Computed values

compound  system  functional  remark  result
F2 adsorbed on amorphous SiO2 with 4.1 Si-CH3 per nm²  coverage 0.69 per nm², intact  r2SCAN+rVV10  one small patch, and a learned potential made the glass; at best metastable, as a reacted form is lower in r2SCAN+rVV10  net Bader charge on the adsorbate -0.03 e; vacuum level shift on adsorption 0.01 eV
cyclic C(CH<sub>3</sub>)N(CH<sub>3</sub>)SiN(CH<sub>3</sub>) adsorbed on the Ru(10-11) surface  -  rev-vdW-DF2  -  net Bader charge on the adsorbate 0.00 e; work function change on adsorption (one adsorbate per 0.93 nm²) -1.24 eV; highest harmonic wavenumber of the adsorbate 3030 cm-1
B<sub>2</sub>H<sub>6</sub> on clean C54-TiSi<sub>2</sub>(001)  undissociated, 0.64 molecules/nm²  r2SCAN+rVV10  the thin slab distorts; the surface is metastable, as it has a lower form; at best metastable, as a reacted form is lower in r2SCAN+rVV10  net Bader charge on the adsorbate -0.19 e; work function change on adsorption -0.09 eV
TaNBr adsorbed on (10-11)-oriented ε-TaN terminated by nitrogen atoms  -  rev-vdW-DF2  -  net Bader charge on the adsorbate 0.04 e; work function change on adsorption (one adsorbate per 1.12 nm²) 0.33 eV; highest harmonic wavenumber of the adsorbate 682 cm-1
SiCl4 adsorbed on bare α-MoO3(010)  coverage 0.77 per nm², intact  r2SCAN+rVV10  -  net Bader charge on the adsorbate 0.03 e; vacuum level shift on adsorption -0.07 eV
Sn(NMe2)4 adsorbed on Ge(100)-(2×1), with one Cl on each dimer atom  undissociated, 0.78 molecules/nm²  r2SCAN+rVV10  the gap nearly closes, so it's sensitive to the cell and method; at best metastable, as a reacted form is lower in r2SCAN+rVV10  net Bader charge on the adsorbate 0.12 e; vacuum level shift on adsorption -0.46 eV
cyclic CH<sub>2</sub>CHCHCHCHCH adsorbed on the Cu(111) surface  -  rev-vdW-DF2  -  net Bader charge on the adsorbate -0.23 e; work function change on adsorption (one adsorbate per 0.9 nm²) -0.97 eV; highest harmonic wavenumber of the adsorbate 3079 cm-1
CH<sub>2</sub>C(O)CHC(CH<sub>2</sub>)O on O/Rh(111) at an O precoverage of 6.0 atoms/nm²  slab cell with a surface area of 1.01 nm²  rev-vdW-DF2  -  net Bader charge on the adsorbate -0.63 e; work function change on adsorption -0.57 eV; highest harmonic wavenumber of the adsorbate 3118 cm-1
SiMe3(OEt) adsorbed on bare TiN(100)  undissociated, 0.86 molecules/nm²  r2SCAN+rVV10  -  net Bader charge on the adsorbate -0.08 e; work function change on adsorption -0.71 eV
SiI<sub>2</sub>OCH<sub>3</sub>/NbSi<sub>2</sub>(10-12) (Si-terminated)  -  rev-vdW-DF2  some starts fell apart, so it may be short-lived  net Bader charge on the adsorbate -0.64 e; work function change on adsorption (one adsorbate per 1.53 nm²) -0.40 eV; highest harmonic wavenumber of the adsorbate 3057 cm-1
SiH<sub>3</sub>(NiPr<sub>2</sub>) adsorbed on the fluorinated wurtzite ZnO(10-10) surface with a surface F density of 11.9 nm⁻²  undissociated, 0.75 molecules/nm²  r2SCAN+rVV10  the surface is metastable, as it has a lower form; a bond of the surface opens  net Bader charge on the adsorbate 0.22 e; vacuum level shift on adsorption -1.62 eV
IrCp adsorbed on Ir(111)  -  rev-vdW-DF2  -  net Bader charge on the adsorbate 0.28 e; work function change on adsorption (one adsorbate per 1.03 nm²) -1.30 eV; highest harmonic wavenumber of the adsorbate 3162 cm-1
Si<sub>2</sub>H<sub>6</sub> on O/Mo(110) at an O precoverage of 8.0 atoms/nm²  slab cell with a surface area of 1.12 nm²  rev-vdW-DF2  the layer rearranges into a higher form than its reference, and a lower one may exist; an adsorbate has partly split; an adsorbed state may be short-lived; it may split as it lands  net Bader charge on the adsorbate -0.66 e; work function change on adsorption -0.08 eV; highest harmonic wavenumber of the adsorbate 2144 cm-1
SiH(NMe2)3 adsorbed on β-Si3N4(0001) with 6.0 F and 6.0 NH per nm²  undissociated, 0.67 molecules/nm²  r2SCAN+rVV10  -  net Bader charge on the adsorbate 0.06 e; vacuum level shift on adsorption -0.22 eV
SiH2(NHtBu)2 adsorbed on a free monolayer of MoS2  undissociated, 0.72 molecules/nm²  r2SCAN+rVV10  -  net Bader charge on the adsorbate 0.01 e; vacuum level shift on adsorption -0.18 eV
AlEt3 adsorbed on fluorinated monoclinic HfO2(-111), with 18.3 F per nm²  undissociated, 0.76 molecules/nm²  r2SCAN+rVV10  partly dissociated, with a bond stretched by over 18%; the surface is metastable, as it has a lower form; a bond of the surface opens  net Bader charge on the adsorbate 0.38 e; vacuum level shift on adsorption -0.70 eV